Computed values

compound	symmetry	theory	remark	formation energy referenced to the P2/m phases of NbSnS4 and NbSnSe4 [meV per atom]
NbSnSe3S	Pm, no. 6	DFT-LDA	doubtful: it includes the strain energy of another functional's geometry	-3.026